Calculated properties

| Compound | Case | Theory | Remark | Minimum Si–N bond length [Å] | Longest Si–N bond length [Å] | Bond distance R(Si–H) [Å] |
|---|---|---|---|---|---|---|
| beta-Si3N4 (0001) (clean surface) | surface Si atom (bonded to 3 N and H; 0.3 Å below the adsorbate-free surface's top heavy atom) beside intact adsorbed SiH4, surface coverage 0.67 nm⁻² | r²SCAN+rVV10 | the surface is metastable, as it has a lower form; at best metastable, as a reacted form is lower | 1.61 | 1.78 | 1.64 |